First-principles data

AlCl adlayer on the Rh(211) surface, supercell area of 1.07 nm² by rev-vdW-DF2 (remark: not checked against measurements) -> ΔE_ads per adsorbate (mean, 0.9 nm^-2, negative = exothermic) -4.04 eV, ΔE_ads per adsorbate (mean, 2.8 nm^-2, negative = exothermic) -4.03 eV, ΔE_ads per adsorbate (mean, 4.7 nm^-2, negative = exothermic) -3.94 eV, ΔE_ads per adsorbate (mean, 7.5 nm^-2, negative = exothermic) -3.83 eV, ΔE_ads per adsorbate (mean, 9.4 nm^-2, negative = exothermic) -3.73 eV, ΔE_ads per adsorbate (mean, 11.2 nm^-2, negative = exothermic) -3.45 eV
CH₂CHCHCH₂ adlayer on the Ru(10-15) surface, supercell area of 1.35 nm² by RPBE//rev-vdW-DF2 (remark: at best metastable in rev-vdW-DF2; a forced packing, past saturation) -> ΔE_ads per adsorbate (mean, 5.2 nm^-2, negative = exothermic) 0.26 eV
CH₃ adlayer on Mo/Si-terminated t-MoSi₂(110), supercell area of 1.25 nm² by rev-vdW-DF2 (remark: not checked against measurements; the surface itself rearranges; a forced packing, past saturation) -> ΔE_ads per adsorbate (mean, 11.2 nm^-2, negative = exothermic) -1.56 eV, ΔE_ads per adsorbate (mean, 12.0 nm^-2, negative = exothermic) -1.36 eV
CH₃ adlayer on the Mo(110) surface, supercell area of 1.12 nm² by RPBE//rev-vdW-DF2 -> ΔE_ads per adsorbate (mean, 10.7 nm^-2, negative = exothermic) -1.25 eV
NO adlayer on the Ni/Si-terminated NiSi(111) surface, supercell area of 1.16 nm² by RPBE//rev-vdW-DF2 (remark: not checked against measurements) -> ΔE_ads per adsorbate (mean, 0.9 nm^-2, negative = exothermic) -1.91 eV
adlayer of iPr-dad on Si-terminated NiSi2(111), 1.54 nm² cell, iPr-dad: 1,4-diisopropyl-1,4-diazabutadiene by RPBE//rev-vdW-DF2 (remark: not checked against measurements) -> ΔE_ads per adsorbate (mean, 0.7 nm^-2, negative = exothermic) -0.89 eV, ΔE_ads per adsorbate (mean, 1.3 nm^-2, negative = exothermic) -0.86 eV, ΔE_ads per adsorbate (mean, 2.0 nm^-2, negative = exothermic) 0.39 eV
an adlayer of CH2CHCHCH2 on Ir(211), 1.09 nm² cell by RPBE//rev-vdW-DF2 -> ΔE_ads per adsorbate (mean, 0.9 nm^-2, negative = exothermic) -2.25 eV, ΔE_ads per adsorbate (mean, 1.8 nm^-2, negative = exothermic) -2.18 eV, ΔE_ads per adsorbate (mean, 2.7 nm^-2, negative = exothermic) -1.61 eV, ΔE_ads per adsorbate (mean, 3.7 nm^-2, negative = exothermic) -0.92 eV